1. Ca substituting for Al at the (01-12) twin boundary in corundum Al2O3, most stable site, charge -1, one solute atom per 0.98 nm²: DFT-r2SCAN (remark: no finite-size charge correction) minimum Ca-O distance from the solute 2.11 Å, minimum Ca-Al distance from the solute 2.77 Å, Bader charge of the Ca solute 1.52 e, volume of the Voronoi polyhedron around the Ca solute 10.2 Å^3
2. low-density non-crystalline InGaZnO4 (mass density 5.24 g/cm³), O atom (bonded to 1 In and 2 Zn; 3.61 Å from the defect) at an O vacancy (charge +2; the missing O was bonded to 1 Ga and 3 Zn; nearest metals Zn at 1.8 Å, Ga at 2.0 Å, Zn at 2.8 Å, Zn at 2.8 Å and In at 3.5 Å): LAK on r²SCAN geometries (remark: such values missed their lab check; a learned potential made the glass; includes a lasting rearrangement of the glass) C_Q(¹⁷O) 3.14 MHz
3. gaseous MoCpMe(CO), name: carbonyl(cyclopentadienyl)(methyl)molybdenum: ωB97M-V//ωB97X-D3(BJ) (remark: not checked against measurements) anion VDE 1.49 eV
4. NiSi2 (space group Fm-3m), free-standing 1.24 nm thick (111) film, 12 atomic layers, both faces Si-terminated and cut 0.78 Å above the next Ni layer, with 8 O atoms/nm² adsorbed in an ordered layer on the top face, 300 K, current along [1-21]: RPBE on rescaled r²SCAN geometries (remark: not checked against measurements) ballistic conductance per unit width at E − EF = -0.2 eV 5.49 G₀/nm, ballistic conductance per unit width at E − EF = -0.1 eV 6.79 G₀/nm, ballistic conductance per unit width at E − EF = +0.1 eV 7.92 G₀/nm, ballistic conductance per unit width at E − EF = +0.2 eV 7.79 G₀/nm
5. Si2N2O (space group Cmc21), silicon–nitrogen divacancy (V_{Si}–V_{N}), charge +1, spin 1, about C1 symmetry, nucleus: N with 1 N at 1.40 Å and 2 Si at 1.82 to 1.95 Å, 5.05 Å from the atom with the most spin: PBEsol on HSE06 geometries a_iso(¹⁴N) 6.03 MHz, dipolar hyperfine coupling T of ¹⁴N (A∥ = A_iso + 2T) 10.8 MHz, Voronoi atomic spin population ρ 0.423 electrons
6. Ge, interstitial C (C_{i}): DFT-HSE06 (remark: an unsure finite-size correction; a lower state may be missing; spin-orbit coupling matters here, and is left out; a charge may not be stable; this method missed its lab check) (+1/0) thermodynamic transition level above the valence band edge 0.35 eV, (+1/0) thermodynamic transition level below the conduction band edge 0.41 eV, (0/−1) thermodynamic transition level above the valence band edge 0.51 eV, (0/−1) thermodynamic transition level below the conduction band edge 0.25 eV
7. Si0.5Ge0.5(100)-(2×1) with the dangling bond of every dimer atom saturated by one H, surface Si atom (bonded to 3 Ge, and to O of the adsorbate; level with the adsorbate-free surface's top heavy atom) beside reacted acetone (turned into C3H7O (with H from the slab, on Si)), coverage 0.82 per nm²: r²SCAN on r²SCAN+rVV10 geometries (remark: one random arrangement of the alloy; other products may be lower) Bader effective charge of silicon in the ground state 1.20 e, net Bader charge of the core-ionized silicon atom, core-hole charge included 0.47 e
8. HF adsorbed on CH3-terminated Si(111), with one CH3 on each top Si atom, coverage 0.87 per nm², intact: CCSD(T)-corrected RPA+rSE//r²SCAN+rVV10 (remark: not checked against measurements) adsorption energy (negative if bound) -0.10 eV
9. ordered Sc0.125Al0.875N (space group Cm), Ag incorporated on the Sc sublattice (Ag_{Sc}), an ordered alloy: DFT-r2SCAN silver Bader net charge at a total defect charge of +2 0.83 e, silver Bader net charge at a total defect charge of +1 0.75 e, silver Bader net charge at a total defect charge of 0 0.67 e, silver Bader net charge at a total defect charge of -2 0.31 e
10. gas-phase ion-pair formation e⁻ + AlHMe2 → AlHMe⁺ + CH3⁻ + e⁻: r²SCAN-D4//ωB97X-D3(BJ) (remark: not checked against measurements) thermochemical onset at 0 K 10.12 eV
11. Al3Nb (space group I4/mmm), Co incorporated on the Al sublattice (Co_{Al}), the 4d Al site, D022 structure: RPBE + defect scattering theory (remark: not checked against measurements; only the initial slope, as a whole at.% may add far less; the functionals differ widely) Tr(Δρ0)/(3c) (c → 0) 156 μΩ cm per at.%
12. Ru(0001)-p(2×2)-O (θ = 1/4, hcp sites), Ru atom (in C9H9O3Ru; bonded to 7 C) of the adsorbed product of the step Ru(dmbd)(CO)3 → C9H9O3Ru* + H* (Ru(dmbd)(CO)3 dissociates at a C-H bond of one of the diene's methyls; dmbd = 2,3-dimethylbutadiene), coverage 0.99 per nm²: r²SCAN+rVV10 (remark: the product may have lower forms) shortest Ru–C bond 1.89 Å, largest bonded Ru–C distance 2.37 Å, vertical distance above the highest heavy atom of the adsorbate-free surface 1.4 Å
13. a-In-Ga-O (cation ratio In:Ga = 3:1), 12 O atoms (those within 4 Å of the defect) at an O vacancy (charge 0; the missing O was bonded to 1 In and 2 Ga; nearest metals Ga at 1.5 Å, In at 1.9 Å, Ga at 2.4 Å, Ga at 2.7 Å and Ga at 3.5 Å): DFT-r2SCAN (remark: not checked against measurements; a learned potential made the glass) average defect-induced change in the initial-state O 1s binding energy of the same atoms 0.01 eV
14. rutile SnO2 (space group P42/mnm), N on O's site next to a vacancy of O, in its lowest form at each charge: DFT-HSE06 (remark: not checked against measurements) V_rel (q = +1, EF = VBM) 3.2 Å^3, relaxation volume for q = +1, EF at the CBM 12.0 Å^3, sensitivity of the defect formation energy to biaxial tensile strain in the (001) plane, charge state +1, electron chemical potential at the VBM -23 meV/%, strain sensitivity of the charged-state formation energy at the VBM, q = +1, uniaxial tensile stress along [100], signed per unit tensile strain -5 meV/%
15. aqueous species Hf(C6H4O2)(OH)3(H2O)⁻, distorted octahedral, singlet, ligand bound by 2 phenolic O; ligand, in any protonation state: catecholate: B3LYP-D4/C-PCM with no outer waters O–H bond length of the H with the most positive partial charge 0.971 Å, zero-point energy correction 383.2 kJ mol⁻¹, coordination number of Hf 6
16. gaseous Os(OH)⁻, quintet, anion of: hydroxoosmium: ωB97X-D3(BJ) q_Hirshfeld(Os) -0.63 e, Hirshfeld charge on the hydroxyl group -0.37 e, Hirshfeld spin density on Os 3.79, Hirshfeld spin density on the hydroxide ligand 0.21
17. MoOCl4 on O-precovered Mo(110) (10.7 O/nm²), 1.12 nm² cell: rev-vdW-DF2 (remark: the layer rearranges into a higher form than its reference, and a lower one may exist; a pose with a barely broken bond is lower; an adsorbed state may be short-lived; it may split as it lands; the layer has a lower arrangement that the search missed) shortest bond from adsorbate Mo to surface Mo 2.56 Å, minimum bond length from adsorbed-species chlorine to surface molybdenum 2.59 Å, minimum bond length from adsorbed-species oxygen to surface molybdenum 1.99 Å, length of the longest Mo-Cl bond within the adsorbed species 2.53 Å, Mo–O bond distance in the adsorbate 2.11 Å
18. gas-phase reaction HfF(OH)3 → Hf(OH)3 + F: a collision-limit estimate on ωB97M-V//PBE0-D3(BJ) (remark: not checked against measurements) log10 of the upper limit to the high-pressure-limit rate constant (s⁻¹) at 200 °C -56.8, log10 of the upper limit to the high-pressure-limit rate constant (s⁻¹) at 300 °C -44.1, log10 of the upper limit to the high-pressure-limit rate constant (s⁻¹) at 400 °C -35.1
19. amorphous SiO2 with F (rearranged, 2.8 O replaced per nm², 2 F added per O removed), removal of one surface atom as SiF4(g), 1.45 nm² cell: RPBE//r²SCAN+rVV10 (remark: not checked against measurements; an upper bound; one patch of a glass that a learned potential made) E_rem, lowest value among the sites found, any ligands sourced from the surface 3.05 eV
20. the gas-phase dissociation RuI(CO)3⁻ → RuI(CO)2⁻ + CO: ωB97M-V//ωB97X-D3(BJ) (remark: not checked against measurements; unsure, as CCSD(T) disagrees) dissociation energy D_0 1.34 eV
21. Si-substituted Pca2₁ ZrO2, 6.25% of cation sites, (111) film at -1% biaxial strain, one quasi-random Zr30Si2O64 cell, uniform polarization reversal with oxygen crossing the cation planes, through Pbcm: r²SCAN+rVV10 (remark: this method missed its lab check; real films switch at far lower fields) intrinsic coercive field for forward switching, from the steepest slope of the energy path 29.0 MV/cm, intrinsic coercive field for backward switching, from the steepest slope of the energy path 17.3 MV/cm
22. wurtzite-type AlN with gallium substituted on 50% of the cation sites, stress-free, one quasi-random Al24Ga24N48 cell: DFT (LDA) unit-cell parameter a 3.119 Å, lattice constant c 5.053 Å
23. S substituting on the Mo site at the (211) twin interface in C11b-type MoSi2, one solute atom per 0.85 nm²: DFT-PBEsol (remark: not checked against measurements) free-surface minus interface segregation energy per solute atom (Rice-Wang, negative = embrittling), with the most stable site on either fracture surface -2.98 eV
24. W(110) (clean surface), reaction [C4H9N]H* + HfCl4 → [C4H9N]HfCl3* + HCl at a full inhibitor layer of butylamine (bound by BuNH2 → C4H10N* + ½ H2; 6.1 per nm²), 1.48 nm² cell, gas at 10 Pa: transition-state theory on r²SCAN+rVV10 (remark: not checked against measurements; from a constrained structure, not a true saddle; with estimated vibrations) log10 of the prefactor of the reaction from the adsorbed state in s⁻¹ at 250 °C 11.8, log10 of the rate constant from the adsorbed state in s⁻¹ at 250 °C -29.1
25. dissociation of an isolated MoCl(CO) molecule into Mo(CO) and Cl⁻ upon capture of a free electron: CCSD(T)//ωB97X-D3(BJ) (remark: not checked against measurements) thermochemical onset at 0 K 1.30 eV
26. (100) HfF4 surface, reaction Hf(hfac)2* + F* + Hhfac(g) → Hf(hfac)3* + HF(g) at a top Hf atom (originally bonded to 6 F), 1.52 nm² cell: ωB97M-V//r²SCAN+rVV10 (remark: not checked against measurements; a state may be metastable; crowded by its periodic images) reaction energy of the ligand uptake step 0.33 eV
27. hydrogenated amorphous silicon nitride (SiN:H) with 20% H (modelled as Si44N62H26), reaction Si-N + H2S → Si-SH + H-N of one molecule with one Si-N bond, at one 1.79 Å bond picked for a low transition state, with the attacked Si bonded to 1 H and 3 N, and the leaving N to 1 H and 2 Si at angles of 119° and 126° to the bond: transition-state theory on r²SCAN+rVV10 (remark: not checked against measurements; the glass is a bond-switching model; may be several orders of magnitude too high; includes a lasting rearrangement of the glass; no tunnelling or back reaction) lg r at 25 °C (reaction frequency r per bond in s⁻¹, gas uptake equilibrated at 1 bar) -3.0
28. amorphous multicomponent oxide with In, Ga and Zn cations in a mole ratio of 1:2:1, O atom (bonded to 2 In, 1 Ga and 1 Zn; 2.85 Å from the defect) at an O vacancy (charge 0; the missing O was bonded to 1 In, 2 Ga and 1 Zn; nearest metals Ga at 1.6 Å, In at 1.7 Å, Ga at 2.5 Å, Zn at 2.6 Å and In at 3.8 Å): DFT-r2SCAN (remark: not checked against measurements; a learned potential made the glass; with the core hole its sign may differ) initial-state ΔBE(O 1s) vs. the O mean in the defect-free film 0.29 eV, initial-state O 1s core-level shift (CLS) from the same atom's binding energy in the pristine structure 0.06 eV
29. PBr⁻ + Br dissociation channel of electron attachment to an isolated PBr2 molecule: B2GP-PLYP-D3(BJ)//ωB97X-D3(BJ) (remark: not checked against measurements) thermochemical onset at 0 K 1.43 eV
30. the gas-phase dissociative electron attachment e⁻ + SnF2Br → SnFBr + F⁻: ωB97M-V//ωB97X-D3(BJ) (remark: not checked against measurements) thermochemical onset at 0 K -0.51 eV
31. H2S/4H-SiC(11-20) (bare), coverage 0.93 per nm², reacted: split into SH (on Si) and H (on C), 1 S-H bond opened: HSE06-D3//r²SCAN+rVV10 (remark: the same calculation in r2SCAN+rVV10 missed its lab check; other products may be lower) E_ads for reactive adsorption from the gas phase (negative if exothermic) -3.22 eV
32. organosilicate glass (SiCOH) with 25% of the bridging O atoms replaced by CH2 (Si32C16O48H32 supercell), reaction Si-O + H2O → Si-OH + H-O of one molecule with one Si-O bond, at one 1.63 Å bond picked for a low transition state, with the attacked Si bonded to 4 O, and the leaving O to 2 Si at an angle of 134° to the bond: r²SCAN on r²SCAN+rVV10 geometries (remark: the same calculation in r2SCAN+rVV10 missed its lab check on reaction energies; the glass is a bond-switching model) ΔrE relative to the infinitely separated molecule and glass, negative if exoergic 0.18 eV